First-principles data

r²SCAN gives a neutral Pt vacancy in tetragonal Pt4Ag5 [I4/mmm] (27-atom simulation cell, Ag-rich chemical potentials) an energy of formation of 0.83 eV.